Computed values

Crystal; Symmetry; Case; Theory; Result
TaFeTe2; P3m1; sheet, 1 layer; r²SCAN+rVV10; formation energy -0.1 eV/atom
sulphur trioxide (SO3); P21/c, no. 14; Se substitutional on O (site 2 of 3), 1 in 24; r²SCAN+D3(BJ); "lattice constant a 6.126 Å; lattice constant b 4.065 Å; lattice constant c 9.738 Å; mean distance from the doped site to its nearest neighbour 1.993 Å; change in volume per atom 11.65 %"
IrRh2In3; -; (010) film, about 13 Å thick ({110} on the underlying cubic axes), with Zn for the outermost In; SG4; density of states within about 0.2 eV of the Fermi level 0.456 states/eV per atom
Ni4PdIrGe4Si2; I4mm, no. 107; -; r2SCAN meta-GGA; calculated band gap 0.0 eV